Formula; Case; Functional; Remark; log10 of the rate constant from the adsorbed state in s⁻¹ at 250 °C
a-SiO₂ with a surface OH coverage of 4.1 per nm²; "reaction [C4H7O2]* + HfCl4 → Cl* + [C4H7O2]HfCl3 at a full inhibitor layer of butanoic acid (bound by nPrCOOH + OH* → C4H7O2* + H2O; 3.4 per nm²), less one molecule per cell,, at a gas pressure of 10 Pa, in a 1.45 nm² simulation cell"; transition-state theory on ωB97M-V//r2SCAN+rVV10; "not checked against measurements; a higher saddle may lie on the way; an unconfirmed saddle; one patch of a glass that a learned potential made; the slab has a lower form; with estimated vibrations"; -5.9
a-HfO₂ with a surface OH coverage of 6.7 per nm²; "reaction BuPO3H2 → O2P(OH)Bu* + H* (by O-H scission; BuPO3H2 = butylphosphonic acid), at a gas pressure of 10 Pa, in a 1.19 nm² simulation cell"; transition-state theory on optB88-vdW//r2SCAN+rVV10; "r2SCAN+rVV10 missed its lab check on sticking probabilities; a lower path may exist; one patch of a glass that a learned potential made; with estimated vibrations"; 12.9
a-Al₂O₃ with a surface OH coverage of 7.2 per nm²; "reaction Mo(NMe2)4 → Mo(NMe2)3* + NMe2* (with one of the surface's OH pulled off it and onto the Mo in the product's settled form, so that the unit has no bond to the surface; Mo(NMe2)4 = tetrakis(dimethylamido)molybdenum), at a gas pressure of 10 Pa, in a 1.11 nm² simulation cell"; transition-state theory on optB88-vdW//r2SCAN+rVV10; "r2SCAN+rVV10 missed its lab check on sticking probabilities; a higher saddle may lie on the way; a lower, reacted state exists; a structure isn't fully relaxed; crowded by its periodic images; one patch of a glass that a learned potential made; other bonds change too; the slab has a lower form; with estimated vibrations"; -0.4
clean ruthenium (0001) surface; "reaction Ru(C6H6)(chd) → Ru(chd)* + C6H6* (Ru(C6H6)(chd) = (benzene)(1,3-cyclohexadiene)ruthenium) at a full inhibitor layer of acetic acid (bound by AcOH → C2H3O2* + ½ H2; 7.6 per nm²), at a gas pressure of 10 Pa, in a 1.57 nm² simulation cell"; transition-state theory on rev-vdW-DF2//r2SCAN+rVV10; "not checked against measurements; a structure isn't fully relaxed; a surface atom is drawn up, over an unknown barrier; from a constrained structure, not a true saddle; the top may be a constrained point on the way into the layer; with estimated vibrations"; -43.4
amorphous Si3N4 with 4.3 NH2 and 4.3 NH per nm²; "reaction [C4H8O]* + Mo(CO)6 → [C4H8O]Mo(CO)5* + CO at a full inhibitor layer of butanal (bound by butanal → C4H8O*; 0.9 per nm²), 1.16 nm² cell, gas at 10 Pa"; transition-state theory on HSE06-D3(BJ)//r2SCAN+rVV10; "not checked against measurements; a higher saddle may lie on the way; from a constrained structure, not a true saddle; its edge-sharing tetrahedra may be unusually reactive; one patch of a glass that a learned potential made; the slab has a lower form; with estimated vibrations"; -13.3
clean tungsten (110) surface; "reaction HfI4 → HfI3* + I* at a full inhibitor layer of butylphosphonic acid (bound by BuPO3H2 → PC4H10O3* + ½ H2; 5.4 per nm²), at a gas pressure of 10 Pa, in a 1.48 nm² simulation cell"; transition-state theory on optB88-vdW//r2SCAN+rVV10; "not checked against measurements; from a constrained structure, not a true saddle; with estimated vibrations"; -71.3